[r2SCAN+rVV10] NiCl2(10-14), ligand transfer Cl* + CH3COOH → CH3COO* + HCl, which hands CH3COO to a top Ni atom (originally bonded to 5 Cl), 1.44 nm² supercell: O-Ni separation at the saddle point (bond formed in the reaction) = 1.98 angstrom, H-Cl separation at the saddle point (bond formed in the reaction) = 1.30 angstrom, interatomic H-O distance in the activated complex (bond cleaved by the reaction) = 2.11 angstrom, interatomic Cl-Ni distance in the activated complex (bond cleaved by the reaction) = 2.59 angstrom, ω_imag at the TS, lower bound on its absolute value = 137 1/cm